Simulation summary

HSE06 on r²SCAN geometries gives an O atom (bonded to 3 Ga; 2.45 Å from the defect) at interstitial H (charge -1; as H on metal; nearest metals Ga at 1.6 Å, Ga at 1.9 Å, Ga at 2.6 Å, Ga at 2.9 Å and Ga at 3.0 Å) in a-In-Ga-O (cation ratio In:Ga = 1:5) (remark: such values missed their lab check; a learned potential made the glass; usually not the lowest form at this charge) an electric quadrupole coupling constant C_Q of the O-17 nucleus of 6.48 MHz. DFT-r2SCAN gives an O atom (bonded to 3 Ga at 1.88 Å) in amorphous Ga-Zn oxide (Ga:Zn = 2:1) (defect-free, quenched sample 3) (remark: such values missed their lab check; a learned potential made the glass) an electric quadrupole coupling constant C_Q of the O-17 nucleus of 5.81 MHz and an EFG asymmetry parameter η of 0.30. DFT-r2SCAN gives an O atom (bonded to 3 In and 1 Ga at 2.00 to 2.30 Å) in amorphous In-Ga-Zn-O (In:Ga:Zn = 1:4:1) (quenched sample no. 8, free of defects) (remark: such values missed their lab check; a learned potential made the glass) an electric quadrupole coupling constant C_Q of the O-17 nucleus of 3.30 MHz and an EFG asymmetry parameter η of 0.65. DFT-r2SCAN gives an O atom (bonded to 3 Zn at 1.87 to 1.91 Å) in a-Ga-Zn-O (cation ratio Ga:Zn = 1:2) (quenched sample no. 7, free of defects) (remark: such values missed their lab check; a learned potential made the glass) an electric quadrupole coupling constant C_Q of the O-17 nucleus of 3.68 MHz and an EFG asymmetry parameter η of 0.15. HSE06 on r²SCAN geometries gives an O atom (bonded to 2 In, 1 Ga and 1 Zn; 2.88 Å from the defect) at interstitial H (charge -1; as H on metal; nearest metals Ga at 1.6 Å, In at 2.1 Å, In at 2.9 Å, Zn at 3.4 Å and Ga at 3.7 Å) in amorphous In-Ga-Zn-O (In:Ga:Zn = 2:1:3) (remark: such values missed their lab check; a learned potential made the glass; usually not the lowest form at this charge; includes a lasting rearrangement of the glass) an electric quadrupole coupling constant C_Q of the O-17 nucleus of -2.60 MHz. LAK on r²SCAN geometries gives an O atom (bonded to 1 In and 2 Ga; 2.90 Å from the defect) at an O vacancy (charge +2; the missing O was bonded to 1 In, 1 Ga and 2 Zn; nearest metals Ga at 1.9 Å, Zn at 2.3 Å, Zn at 2.3 Å, In at 2.8 Å and Zn at 3.4 Å) in amorphous In-Ga-Zn-O (In:Ga:Zn = 1:3:2) (remark: such values missed their lab check; a learned potential made the glass) an electric quadrupole coupling constant C_Q of the O-17 nucleus of 4.81 MHz. DFT-r2SCAN gives an O atom (bonded to 2 Ga and 1 Zn at 1.80 to 2.15 Å) in a-Ga-Zn-O (cation ratio Ga:Zn = 5:1) (quenched sample no. 6, free of defects) (remark: such values missed their lab check; a learned potential made the glass) an electric quadrupole coupling constant C_Q of the O-17 nucleus of 5.72 MHz and an EFG asymmetry parameter η of 0.68. LAK on r²SCAN geometries predicts that an O atom (bonded to 4 In; 3.14 Å from the defect) at an O vacancy holding two H (charge 0; as two H on metals; the missing O was bonded to 3 In; nearest metals In at 1.8 Å, In at 2.2 Å, In at 2.3 Å, In at 3.1 Å and In at 3.3 Å) in a-In-Zn-O (cation ratio In:Zn = 5:1) (remark: such values missed their lab check; a learned potential made the glass; includes a lasting rearrangement of the glass) has an electric quadrupole coupling constant C_Q of the O-17 nucleus of -2.27 MHz. LAK on r²SCAN geometries predicts that an O atom (bonded to 2 Ga and 2 Zn; 3.73 Å from the defect) at interstitial H (charge +1; as a hydroxyl; nearest metals Ga at 2.4 Å, Zn at 2.6 Å, Ga at 3.2 Å, Zn at 3.4 Å and Zn at 3.6 Å) in a-Ga-Zn-O (cation ratio Ga:Zn = 1:1) (remark: such values missed their lab check; a learned potential made the glass; includes a lasting rearrangement of the glass) has an electric quadrupole coupling constant C_Q of the O-17 nucleus of 3.05 MHz. LAK on r²SCAN geometries predicts that an O atom (neighbours Ga at 1.94 Å (which has 4 O), Zn at 2.06 Å (4 O), In at 2.20 Å (5 O), In at 2.40 Å (5 O); 2.63 Å from the defect) at an O vacancy (charge +2; the missing O was bonded to 3 In; nearest metals In at 2.2 Å, In at 2.5 Å, In at 3.1 Å, Ga at 3.5 Å and In at 3.5 Å) in amorphous In-Ga-Zn-O (In:Ga:Zn = 3:1:1) (remark: such values missed their lab check; a learned potential made the glass; the sign means little, as η is near 1) has an electric quadrupole coupling constant C_Q of the O-17 nucleus of 3.18 MHz and an EFG asymmetry parameter η of 0.98. HSE06 on r²SCAN geometries gives an O atom (neighbours Ga at 1.88 Å (which has 4 O), In at 2.13 Å (5 O), In at 2.23 Å (5 O), In at 2.53 Å (6 O); 1.82 Å from the defect) at an O vacancy (charge +2; the missing O was bonded to 1 In and 2 Ga; nearest metals Ga at 2.1 Å, Ga at 2.2 Å, In at 2.3 Å, Ga at 3.2 Å and In at 3.5 Å) in a-In-Ga-O (cation ratio In:Ga = 2:1) (remark: such values missed their lab check; a learned potential made the glass) an electric quadrupole coupling constant C_Q of the O-17 nucleus of -3.69 MHz and an EFG asymmetry parameter η of 0.82. DFT-r2SCAN gives an O atom (bonded to 3 Ga at 1.82 to 1.98 Å) (the higher in coupling of 2 such) in amorphous Ga$_2$O$_3$ (quenched sample no. 5, free of defects) (remark: such values missed their lab check; a learned potential made the glass; the sign means little, as η is near 1) an electric quadrupole coupling constant C_Q of the O-17 nucleus of 5.20 MHz and an EFG asymmetry parameter η of 0.90. LAK on r²SCAN geometries gives an O atom (bonded to 2 In and 1 Ga; 1.93 Å from the defect) at interstitial H (charge -1; as a hydroxyl; nearest metals In at 2.5 Å, In at 2.7 Å, In at 2.8 Å, Ga at 2.8 Å and Ga at 2.9 Å) in amorphous In-Ga-Zn-O (In:Ga:Zn = 10:1:1) (remark: such values missed their lab check; a learned potential made the glass; it may ionize in a larger cell; metals trap two of the electrons, and in HSE06 such forms are almost never as stable as charge +1) an electric quadrupole coupling constant C_Q of the O-17 nucleus of 4.09 MHz. HSE06 on r²SCAN geometries gives an O atom (bonded to 2 In and 2 Zn; 3.18 Å from the defect) at an O vacancy (charge 0; the missing O was bonded to 1 In, 1 Ga and 1 Zn; nearest metals Ga at 1.4 Å, Zn at 1.6 Å, In at 2.1 Å, Zn at 3.3 Å and Zn at 3.4 Å) in amorphous In-Ga-Zn-O (In:Ga:Zn = 5:1:3) (remark: such values missed their lab check; a learned potential made the glass) an electric quadrupole coupling constant C_Q of the O-17 nucleus of 3.27 MHz. DFT-r2SCAN gives an O atom (bonded to 2 In and 1 Ga; 2.75 Å from the defect) at an O vacancy with one H 2.4 Å away (charge -1; as H on metal; the missing O was bonded to 1 In, 1 Ga and 2 Zn; the metals nearest to the vacant site are In at 1.7 Å, In at 1.9 Å, Ga at 2.5 Å, In at 2.5 Å and In at 3.4 Å) in amorphous In-Ga-Zn-O (In:Ga:Zn = 3:2:1) (remark: such values missed their lab check; a learned potential made the glass; it may ionize in a larger cell; metals trap two of the electrons, and in HSE06 such forms are almost never as stable as charge +1) an electric quadrupole coupling constant C_Q of the O-17 nucleus of 3.87 MHz and an EFG asymmetry parameter η of 0.32. HSE06 on r²SCAN geometries gives an O atom (bonded to 1 In and 2 Ga; 3.40 Å from the defect) at an O vacancy with one H 3.6 Å away (charge -1; as H on metal; the missing O was bonded to 1 In and 2 Ga; the metals nearest to the vacant site are In at 1.5 Å, Ga at 1.7 Å, In at 2.5 Å, Ga at 3.0 Å and Ga at 3.3 Å) in a-In-Ga-O (cation ratio In:Ga = 1:2) (remark: such values missed their lab check; a learned potential made the glass; metals trap two of the electrons, and in HSE06 such forms are almost never as stable as charge +1) an electric quadrupole coupling constant C_Q of the O-17 nucleus of 6.14 MHz. DFT-r2SCAN predicts that an O atom (bonded to 1 Ga and 2 Zn; 3.96 Å from the defect) at interstitial H (charge -1; as a hydroxyl; nearest metals In at 2.5 Å, Zn at 2.7 Å, Zn at 2.7 Å, In at 3.6 Å and Ga at 3.6 Å) in amorphous InGaZnO4 of low density (4.75 g/cm³) (remark: such values missed their lab check; a learned potential made the glass; metals trap two of the electrons, and in HSE06 such forms are almost never as stable as charge +1) has an electric quadrupole coupling constant C_Q of the O-17 nucleus of 4.48 MHz and an EFG asymmetry parameter η of 0.56. DFT-r2SCAN predicts that an O atom (bonded to 3 In and 1 Ga at 1.92 to 2.49 Å) in a-In-Ga-O (cation ratio In:Ga = 3:1) (quenched sample no. 8, free of defects) (remark: such values missed their lab check; a learned potential made the glass) has an electric quadrupole coupling constant C_Q of the O-17 nucleus of 2.70 MHz and an EFG asymmetry parameter η of 0.83. HSE06 on r²SCAN geometries predicts that an O atom (bonded to 4 Zn; 2.93 Å from the defect) at interstitial H (charge -1; as a hydroxyl; nearest metals Zn at 2.3 Å, Zn at 2.3 Å, Ga at 2.4 Å, Zn at 2.4 Å and Zn at 2.6 Å) in a-Ga-Zn-O (cation ratio Ga:Zn = 1:5) (remark: such values missed their lab check; a learned potential made the glass; it may ionize in a larger cell; metals trap two of the electrons, and in HSE06 such forms are almost never as stable as charge +1) has an electric quadrupole coupling constant C_Q of the O-17 nucleus of 1.76 MHz. DFT-r2SCAN predicts that an O atom (bonded to 4 In; 3.96 Å from the defect) at interstitial H (charge -1; as H on metal; nearest metals Zn at 1.7 Å, In at 2.1 Å, In at 3.0 Å, Zn at 3.3 Å and In at 3.9 Å) in amorphous In-Zn oxide (In:Zn = 2:1) (remark: such values missed their lab check; a learned potential made the glass; usually not the lowest form at this charge) has an electric quadrupole coupling constant C_Q of the O-17 nucleus of 2.30 MHz and an EFG asymmetry parameter η of 0.74. HSE06 on r²SCAN geometries gives an O atom (bonded to 1 In and 3 Zn at 1.97 to 2.17 Å) in amorphous In-Zn oxide (In:Zn = 1:3) (defect-free, quenched sample 7) (remark: such values missed their lab check; a learned potential made the glass) an electric quadrupole coupling constant C_Q of the O-17 nucleus of -3.99 MHz. LAK on r²SCAN geometries predicts that an O atom (bonded to 1 In, 1 Ga and 1 Zn; 3.11 Å from the defect) at an O vacancy holding one H (charge -1; as H on metal; the missing O was bonded to 1 In, 1 Ga and 1 Zn; nearest metals Ga at 1.8 Å, Zn at 2.5 Å, In at 2.6 Å, Zn at 3.0 Å and In at 3.5 Å) in amorphous In-Ga-Zn-O (In:Ga:Zn = 4:2:3) (remark: such values missed their lab check; a learned potential made the glass; it may ionize in a larger cell; metals trap two of the electrons, and in HSE06 such forms are almost never as stable as charge +1) has an electric quadrupole coupling constant C_Q of the O-17 nucleus of 4.07 MHz. LAK on r²SCAN geometries predicts that an O atom (bonded to 2 Ga and 1 Zn; 2.88 Å from the defect) at an O vacancy (charge +2; the missing O was bonded to 1 In and 2 Ga; nearest metals Ga at 1.8 Å, In at 2.4 Å, Ga at 2.7 Å, Ga at 3.2 Å and In at 3.6 Å) in amorphous In-Ga-Zn-O (In:Ga:Zn = 1:1:2) (remark: such values missed their lab check; a learned potential made the glass) has an electric quadrupole coupling constant C_Q of the O-17 nucleus of 3.73 MHz. LAK on r²SCAN geometries predicts that an O atom (bonded to 2 In and 1 Ga; 3.64 Å from the defect) at interstitial H (charge +1; as a hydroxyl; nearest metals Ga at 2.4 Å, Ga at 2.5 Å, In at 2.6 Å, In at 2.6 Å and In at 2.7 Å) in a-In-Ga-O (cation ratio In:Ga = 1:1) (remark: such values missed their lab check; a learned potential made the glass; the sign means little, as η is near 1) has an electric quadrupole coupling constant C_Q of the O-17 nucleus of 3.40 MHz.